Simulation summary

1. Ti7InH4 (P4/mmm): DFT (PBEsol) magnetic moment 0.00 μB per atom
2. Au1 Ca1 Li1 Sb1 (F-43m, no. 216): DFT (r2SCAN) magnetic moment 0.00 μB per atom
3. rocksalt MoC: DFT (r2SCAN) magnetic moment 0.00 μB per atom
4. Ac1 O4 V1 (I4₁/amd, no. 141): DFT (r2SCAN) magnetic moment 0.00 μB per atom
5. Hf1 Si2 Th2 (P4/mbm, no. 127): DFT (r2SCAN) magnetic moment 0.00 μB per atom
6. Ga2 O2 Se1 (Cmc2₁, no. 36): r2SCAN+D4 magnetic moment 0.00 μB per atom
7. Cl2 Zn1 (P3₁21, no. 152): DFT (PBEsol) magnetic moment 0.00 μB per atom
8. Ga1 N1 V2 (P6₃/mmc, no. 194): DFT (r2SCAN) magnetic moment 0.00 μB per atom
9. F6 K2 Mg1 Pd1 (C2/m, no. 12): rev-vdW-DF2 magnetic moment 0.00 μB per atom
10. Rb2HgTe2 (Cmc21): r2SCAN+rVV10 magnetic moment 0.00 μB per atom
11. ordered Sr₀.₅Ca₀.₅ (Pm-3m, no. 221): DFT (r2SCAN) (remark: the magnetic order is undecided) magnetic moment 0.17 μB per atom
12. SrGa2SnO6 (R-3): hybrid DFT (HSE06) magnetic moment 0.00 μB per atom
13. Ga2 P4 Zn1 (Pna2₁, no. 33): DFT (r2SCAN) magnetic moment 0.00 μB per atom
14. Ba3 O9 Sb2 Y1 (P-3m1, no. 164): DFT (r2SCAN) magnetic moment 0.00 μB per atom
15. Ag1 Bi2 Na1 S4 (C2, no. 5): DFT (r2SCAN) magnetic moment 0.00 μB per atom
16. La2 Pb1 Pd2 (P4/mbm, no. 127): DFT (r2SCAN) magnetic moment 0.00 μB per atom
17. Bi2O2Te (I4/mmm): rev-vdW-DF2 magnetic moment 0.00 μB per atom
18. Cr1 Li3 O4 (Pmn2₁, no. 31): hybrid DFT (HSE06) magnetic moment 0.12 μB per atom
19. Ho2 O6 Ti1 Zn1 (P2₁/m, no. 11): DFT (PBEsol) (remark: 4f moments left out) magnetic moment 0.00 μB per atom
20. Cd2 O4 Ti1 (Pbam, no. 55): hybrid DFT (HSE06) magnetic moment 0.00 μB per atom
21. B4 Re1 W3 (Imm2, no. 44): DFT (r2SCAN) magnetic moment 0.00 μB per atom
22. Bi2 Br1 Li1 Sr1 (P4/nmm, no. 129): r2SCAN+rVV10 magnetic moment 0.00 μB per atom
23. half-Heusler MnCoSb (F-43m, no. 216): r2SCAN+rVV10 magnetic moment 1.04 μB per atom; vs measured: saturation moment per atom = 1.33 μB (C1b)
24. Br1 H1 K2 O1 (P2₁/m, no. 11): r2SCAN+rVV10 magnetic moment 0.00 μB per atom